DFT results

Task: estimate the r²SCAN+rVV10 result for a free-standing GeO$_2$(101) thin film (rutile, P42/mnm, 5 cation layers) (zero adsorbate coverage) (remark: not checked against measurements).
Answer: mean interplanar spacing of cation planes 1 and 2 over both film surfaces, indexed from each surface inwards 2.401 Å and mean interplanar spacing of cation planes 2 and 3 over both film surfaces, indexed from each surface inwards 2.415 Å

Q: What does GGA-PBEsol give for gold cluster containing 3 atoms, supported on platinum(111) (unreacted with the surface) (remark: the same calculation in r2SCAN+rVV10 missed its lab check)?
A: The energy of the heaped or upright form less the flat-lying form is 0.67 eV.

Task: estimate the rev-vdW-DF2 result for SiHCH$_3$* dissociation into CH$_3$* and SiH* on the Ni/Si-terminated NiSi(111) surface (remark: not checked against measurements).
Answer: surface reaction energy ΔE, each adsorbate in its own cell -0.91 eV

Task: estimate the LAK on r²SCAN geometries result for an O atom (bonded to 2 Ga and 1 Zn; 2.91 Å from the defect) (the lower in coupling of 2 such) at an O vacancy holding one H (charge -1; as H on metal; the missing O was bonded to 1 Ga and 2 Zn; nearest metals Ga at 1.6 Å, Zn at 2.4 Å, Zn at 2.8 Å, Zn at 3.3 Å and Ga at 3.3 Å) in reduced-density amorphous InGaZnO$_4$ (ρ = 5.53 g cm⁻³) (remark: such values missed their lab check; a learned potential made the glass; metals trap two of the electrons, and in HSE06 such forms are almost never as stable as charge +1).
Answer: ¹⁷O quadrupolar coupling constant C_Q 4.69 MHz

Q: What does transition-state theory on r²SCAN+rVV10 give for the reaction O-H* + CoCp2 → O-Co(C5H5)* + CpH (CoCp2 = bis(cyclopentadienyl)cobalt) at a full inhibitor layer of bis(dimethylamino)dimethylsilane (bound by SiMe2(NMe2)2 + H* → SiC4H12N* + C2H7N; 2.1 per nm²), less one molecule per cell, on a-SiO$_2$ slab with 4.1 surface OH per nm² (surface cell area 1.45 nm², p = 10 Pa) (remark: not checked against measurements; from a constrained structure, not a true saddle; one patch of a glass that a learned potential made; the reference layer relaxed to a lower form; the slab has a lower form; with estimated vibrations)?
A: The Arrhenius activation energy of the reaction from the adsorbed state at 250 °C is 1.34 eV, the log10(ν / s⁻¹) of the reaction out of the adsorbed state at 250 °C is 11.2, the log10 of the rate constant from the adsorbed state in s⁻¹ at 250 °C is -1.7, the lg(k$_{rev}$/s⁻¹), T = 250 °C is 3.3 and the log10 of the reactive sticking probability at 250 °C is -12.5.

Task: estimate the RPBE on rescaled r²SCAN geometries result for an isolated 1.12 nm thick (110) slab of Mo (molybdenum) (#229) (5 monolayers).
Answer: electronic density of states at the Fermi energy, N(E$_F$) 0.755 states/(eV atom)

Q: What does transition-state theory on ωB97M(2)//PBE0-D3(BJ) give for the gas-phase reaction WCl5 + H2 → WHCl4 + HCl (remark: not checked against measurements; spin-orbit coupling is treated only roughly)?
A: The log10 of the reaction frequency per molecule (s⁻¹) in 100 Pa of co-reactant at 200 °C is -8.1, the log10 of the reaction frequency per molecule (s⁻¹) in 100 Pa of co-reactant at 300 °C is -5.9 and the log10 of the reaction frequency per molecule (s⁻¹) in 100 Pa of co-reactant at 400 °C is -4.5.

Q: What does DD-r²SCAN give for $\mathrm{Ru_{i}}$ in α-aluminium oxide (N↑ − N↓ equivalent to 2 μB at q = +4 and 1 μB at q = +3) (remark: the same atoms are lower as another defect; it has rearranged away from the named sites; an unsure charge correction; such values missed their lab check)?
A: The vertical luminescence energy for conduction-band electron capture, initial defect charge +4 is 7.09 eV, the E$_{abs}$ for electron photoemission to the conduction band from q = +3 (vertical) is 9.33 eV, the vertical transition energy for radiative hole capture, initial charge state +3 is 0.82 eV and the optical ionization energy (vertical) for hole detrapping from charge +4 is 3.06 eV.

Task: estimate the ωB97X-D3(BJ) result for gaseous OsOF3⁻ (singlet, anion of: trifluorooxoosmium).
Answer: internuclear separation R(Os–O) 1.655 Å, shortest Os–F bond length (central atom to ligand) 1.889 Å, largest Os–F separation between centre and ligand 1.953 Å, smallest F–Os–F valence angle 83 °, largest ∠F–Os–F 166 ° and F-Os-O bond angle (min.) 97 °

Q: What does harmonic transition-state theory on r²SCAN+rVV10//rev-vdW-DF2 give for the COOH* ⟶ CO* + OH* dissociation on the mixed Ru/Si-terminated (110) facet of RuSi (CsCl type) (remark: the same calculation in rev-vdW-DF2 missed its lab check on barriers)?
A: The log10(k$_f$/s⁻¹) at 200 °C is 10.4, the log10(k$_f$/s⁻¹) at 300 °C is 11.0, the log10(k$_f$/s⁻¹) at 400 °C is 11.5 and the log10 of the reverse rate constant in s⁻¹ at 300 °C, per site at unit coverages is 0.8.

Q: What does r2SCAN meta-GGA give for an O atom (bonded to 2 In and 2 Zn; 2.83 Å from the defect) at interstitial H (charge +1; as a hydroxyl; nearest metals Zn at 2.5 Å, Zn at 2.6 Å, In at 2.6 Å, In at 2.6 Å and Zn at 2.8 Å) in amorphous indium zinc oxide with an atomic In:Zn ratio of 1:2 (remark: not checked against measurements; a learned potential made the glass; without the cell's charged background, about 0.2 eV higher per unit of positive charge; with the core hole its sign may differ)?
A: The initial-state ΔBE(O 1s) vs. the O mean in the defect-free film is 0.25 eV and the initial-state contribution to the O 1s binding energy shift, referenced to the same atom with no defect present is 0.18 eV.

Task: estimate the r²SCAN+rVV10 result for the reaction O-[C3H9Si]* + MoCl5 → O-MoCl4* + [C3H9Si]Cl at a full inhibitor layer of (dimethylamino)trimethylsilane (bound by SiMe3(NMe2) + H* → SiC3H9* + C2H7N; 2.0 per nm²), less one molecule per cell, on β-Si$_3$N$_4$(0001) with surface group densities of 6.0 nm⁻² (OH) and 6.0 nm⁻² (NH) (1.50 nm² periodic slab model) (remark: not checked against measurements; the slab has a lower form).
Answer: final-state energy with products adsorbed, relative to reactants at infinite separation -0.34 eV and energy of the separated products relative to the separated reactants 0.07 eV

Q: What does PBE0-D3(BJ)//ωB97X-D3(BJ) give for the gas-phase dissociative ionization e⁻ + Ni(iPr-amd) → Ni + iPr-amd⁺ (rearranged) + 2 e⁻ (iPr-amd: N,N'-diisopropylacetamidinato) (remark: not checked against measurements)?
A: The thermochemical reaction threshold ΔE(0 K) is 8.70 eV.

Task: estimate the transition-state theory on rev-vdW-DF2//r²SCAN+rVV10 result for the reaction Hf(MeCp)2Me2 → Hf(MeCp)Me2* + MeCp* (Hf(MeCp)2Me2 = dimethylbis(methylcyclopentadienyl)hafnium) on bare tungsten(110) (surface cell area 1.13 nm², p = 10 Pa) (remark: this method missed its lab check on sticking probabilities; a higher saddle may lie on the way; crowded by its periodic images; no saddle was found; other bonds change too; the adsorbed molecule has a nearly broken bond; the product can fall back, so it assumes a further step that takes 1 s; with estimated vibrations).
Answer: log10 of the site-normalised net rate (s⁻¹) at 150 °C, parallel reactions not considered -3.9, log10 of the site-normalised net rate (s⁻¹) at 250 °C, parallel reactions not considered -3.1, log10 of the site-normalised net rate (s⁻¹) at 350 °C, parallel reactions not considered -2.5 and log10 of the site-normalised net rate (s⁻¹) at 450 °C, parallel reactions not considered -2.2

Q: What does transition-state theory with Eckart tunneling on CCSD(T)//ωB97X-D3(BJ) give for the gas-phase oxidative addition Rh(CH2CHCH2)(CO) + H2O → RhH(CH2CHCH2)(OH)(CO) (remark: the same calculation in ωB97M-V missed its lab check on rates; may be far slower at low pressure; its basis overbinds saddles with such heavy atoms, so the barrier is probably too low)?
A: The log10(k$_∞$/cm³ molecule⁻¹ s⁻¹) at 100 °C is -20.0, the log10(k$_∞$/cm³ molecule⁻¹ s⁻¹) at 200 °C is -18.7, the log10(k$_∞$/cm³ molecule⁻¹ s⁻¹) at 300 °C is -17.8 and the log10(k$_∞$/cm³ molecule⁻¹ s⁻¹) at 400 °C is -17.1.

Q: What does r2SCAN meta-GGA give for Si substituting for Al at the coincidence interface of NiAl(110) with Ta-terminated WC-type TaN(0001) (one solute atom per 1.51 nm², matched at 13:20 surface cells, rotated by 16.1°, TaN strained by 1.5% and -0.6%) (remark: not checked against measurements; an idealized interface, with no sites tried inside the TaN; the host has moments that may be an artifact; the conductor would break within itself first)?
A: The E$_{seg}$,FS (substitutional site in bulk NiAl, solute on the NiAl fracture surface, negative if favourable) is -0.31 eV.

Q: What does r²SCAN+rVV10//rev-vdW-DF2 give for Cu(111) with adsorbed CH$_3$NH$_2$ (remark: the same calculation in rev-vdW-DF2 missed its lab check on binding energies)?
A: The harmonic free energy of adsorption at 10 Pa and 200 °C is 0.22 eV, the harmonic free energy of adsorption at 10 Pa and 300 °C is 0.46 eV and the harmonic free energy of adsorption at 10 Pa and 400 °C is 0.69 eV.

Q: What does RPBE ΔSCF on r²SCAN+rVV10 geometries give for a C atom (in C7H10Pt; bonded to H and 2 C; one of 2 alike) of reacted Pt(MeCp)Me3 (split into C7H10Pt (on Co) and 2 × CH3 (on Co)) on bare Co(0001) (coverage 1.19 per nm²) (remark: its lab check passed, but had no case like this; other products may be lower)?
A: The C 1s core-electron binding energy (CEBE) from E$_F$ on a scale anchored to one measured line is 283.70 eV.

Task: estimate the transition-state theory on ωB97M-V//r²SCAN+rVV10 result for the reaction C11H19O2* + H* → Hthd at a full inhibitor layer of 2,2,6,6-tetramethyl-3,5-heptanedione (enol) (bound by Hthd + OH* → C11H19O2* + H2O; 1.7 per nm²) on a-HfO$_2$ slab with 6.7 surface OH per nm² (1.19 nm² periodic slab model) (remark: r2SCAN+rVV10 missed its lab check on layers' densities and losses; one patch of a glass that a learned potential made).
Answer: forward Arrhenius activation energy at 250 °C 1.24 eV, log10 k$_{fwd}$ (k$_{fwd}$ in s⁻¹) at 250 °C 1.0, lg(k$_{rev}$/s⁻¹), T = 250 °C 10.5, Arrhenius activation energy for desorption of the gaseous product at 250 °C 1.07 eV and 250 °C desorption rate constant of the gaseous product, as log10(k/s⁻¹) 8.3

Q: What does r²SCAN ΔSCF on r²SCAN+rVV10 geometries give for a surface O atom (bonded to H and 5 Mg; donating 2 H bonds to O; 0.1 Å above the adsorbate-free surface's top heavy atom) beside reacted acetic acid (split into C2H3O2 (on Mg) and H (on O)) on pristine MgO (100) facet (coverage = 0.71/nm2) (remark: other products may be lower)?
A: The BE(O 1s) relative to E$_{vac}$ of the surface prior to adsorption (single-line experimental calibration) is 536.23 eV, the O 1s CLS relative to the substrate component is 2.36 eV, the initial-state component of the O 1s binding energy shift with respect to the substrate line is 1.83 eV and the final-state relaxation term in BE(O 1s) − BE(substrate O 1s) is 0.53 eV.

Task: estimate the GGA-PBEsol result for $\mathrm{Rh_{Ru}}$ in RuAl (ruthenium aluminide) (#221) (remark: not checked against measurements).
Answer: E$_f$ − E$_f$,min for Rh sites, Ru-rich limit bounded by zero native defect formation energy 0.00 eV, E$_f$ − E$_f$,min for Rh sites, Al-rich limit bounded by zero native defect formation energy 0.00 eV and formation energy relative to the most stable Rh site, at the midpoint of the chemical potential range 0.00 eV

Q: What does r2SCAN meta-GGA give for As on Ge's site next to interstitial F in diamond-cubic Ge (Fd-3m) (at the measured lattice, charge 0, atom: F with 4 Ge at 2.02 to 2.52 Å, part of the defect)?
A: The ground-state Bader charge of F is -0.83 e.

Task: estimate the PBE0-D3(BJ)/SMD//B3LYP-D4 result for aqueous acid attack by H$_3$O⁺ on cluster-modeled GeTe (GeH$_2$(OH)-TeGeH$_3$) with hydrolytic Ge-Te bond rupture (direct mechanism with no adduct intermediate, 3 additional explicit waters, etchant concentration 1 mol/L) (remark: this method missed its lab check; probably too high, as the hydronium must stay beside the bond).
Answer: Gibbs free energy of the reactant complex relative to the separated reactants at 25 °C 14.4 kJ mol⁻¹, Gibbs energy of the first transition state relative to the separated reactants (3 H transfers, 25 °C) 93.1 kJ/mol, Gibbs free energy of the intermediate (bond intact) relative to the separated reactants at 25 °C 90.3 kJ mol⁻¹, Gibbs energy of the second transition state relative to the separated reactants (Ge-O forms and Ge-Te breaks, 25 °C) 101.3 kJ/mol and Gibbs energy ΔG of the post-reactive complex relative to the reactants at infinite separation (25 °C) 58.1 kJ mol⁻¹

Q: What does rev-vdW-DF2 give for a 1T-HfS$_2$-monolayer-supported Ti4 cluster (lowest-energy geometry found, no chemical reaction with the support) (remark: the same calculation in r2SCAN+rVV10 missed its lab check)?
A: The E$_b$ = [n E$_{adatom}$/slab − E$_{cluster}$/slab − (n − 1) E$_{slab}$]/n is -0.22 eV, the detachment energy of one atom to an isolated adatom is -0.82 eV, the ΔE per atom relative to bulk metal is 0.92 eV, the mean adsorption energy per atom relative to free atoms (positive = exothermic) is 4.46 eV and the fragmentation energy into adsorbed clusters of 2 and 2 atoms is -0.65 eV.

Task: estimate the r²SCAN+rVV10 result for the reaction Si-H + H2 → Si-H + H2 of one molecule with one Si-H bond in a-SiN:H ([H] = 20 at.%, cell composition Si$_{44}$N$_{62}$H$_{26}$) (at one 1.48 Å bond picked for a low transition state, with the attacked Si bonded to 1 H and 3 N, and the leaving H to 1 Si, in the product) (remark: the glass is a bond-switching model).
Answer: Bader atomic charge Q of the attacked silicon centre 3.00 e and Bader effective charge of the attacking H atom from the molecule -0.68 e

Task: estimate the r2SCAN meta-GGA result for an O atom (bonded to 1 In, 1 Ga and 2 Zn; 3.41 Å from the defect) at an O vacancy holding one H (charge +1; as H on metal; the missing O was bonded to 2 In and 2 Zn; nearest metals Zn at 2.0 Å, In at 2.2 Å, Zn at 2.2 Å, In at 2.3 Å and Ga at 3.7 Å) in non-crystalline In–Ga–Zn oxide with [In]:[Ga]:[Zn] = 5:1:6 (remark: not checked against measurements; a learned potential made the glass; without the cell's charged background, about 0.2 eV higher per unit of positive charge; with the core hole its sign may differ).
Answer: initial-state ΔBE(O 1s) vs. the O mean in the defect-free film 0.53 eV and initial-state contribution to the O 1s binding energy shift, referenced to the same atom with no defect present -0.02 eV

Task: estimate the optB88-vdW//r²SCAN+rVV10 result for HfCl4 adsorbed on a full inhibitor layer of ethanol (bound by EtOH → C2H5O* + H*; 5.1 per nm²) on clean C54-TiSi$_2$(001) surface (1.57 nm² periodic slab model) (remark: not checked against measurements; the slab has a lower form).
Answer: molecular ΔE$_{ads}$ (negative for binding) -0.47 eV

Q: What does HSE06 hybrid DFT give for SrIr$_2$B$_2$ (#70) (r²SCAN geometry, a < b < c setting)?
A: The ballistic-limit conductance per cross-sectional area, current crossing the (001) plane is 0.0839 ×10¹⁵ S/m², the ballistic-limit conductance per cross-sectional area, current crossing the (100) plane is 0.136 ×10¹⁵ S/m², the ballistic-limit conductance per cross-sectional area, current crossing the (010) plane is 0.171 ×10¹⁵ S/m², the ballistic-limit conductance per cross-sectional area, current crossing the (110) plane is 0.149 ×10¹⁵ S/m², the ballistic-limit conductance per cross-sectional area, current crossing the (101) plane is 0.136 ×10¹⁵ S/m² and the ballistic-limit conductance per cross-sectional area, current crossing the (011) plane is 0.149 ×10¹⁵ S/m².

Q: What does r²SCAN+rVV10 give for Mo(CO)6 adsorbed on AlN(0001) fully covered by NH$_2$ and NH$_3$ in a 3:1 ratio, one per top Al site (1.00 nm² periodic slab model) (remark: not checked against measurements; the polar slab has an unscreened field)?
A: The molecular ΔE$_{ads}$ (negative for binding) is -0.46 eV.

Task: estimate the HSE06 hybrid DFT result for calcium interstitial migration in zinc-blende SiGe (an ordered alloy, path: the lowest for long-range travel, charge +2) (remark: not checked against measurements).
Answer: lowest eigenvalue of the saddle-point elastic dipole tensor relative to the orientation-averaged ground state (positive for lattice expansion) -8.1 eV, intermediate principal value of the saddle-point elastic dipole tensor relative to the orientation-averaged ground state (positive = expansive) 7.8 eV and largest principal value of the saddle-point elastic dipole tensor relative to the orientationally averaged ground-state dipole tensor (positive for lattice expansion) 7.8 eV

Task: estimate the PW6B95-D3(BJ)//ωB97X-D3(BJ) result for the bimolecular gas-phase abstraction step CH$_3$ + SiH$_2$Cl$_2$ → CH$_3$Cl + SiH$_2$Cl.
Answer: enthalpy change of the reaction at 298 K 104.3 kJ mol⁻¹

Q: What does r²SCAN+rVV10//rev-vdW-DF2 give for Rh(CH$_2$CHCH$_2$)$_3$* dissociation into Rh(CH$_2$CHCH$_2$)$_2$* and CH$_2$CHCH$_2$* on O-precovered Rh(111) (5.1 O/nm²) (periodic surface cell of 1.57 square nanometres) (remark: the same calculation in rev-vdW-DF2 missed its lab check on clean surfaces' barriers; any barrier to entering the layer is left out; only an estimate, as no saddle converged; the slab's lower magnetic state isn't used)?
A: The E$_a$,app (from the gas-phase reactant) is -1.18 eV.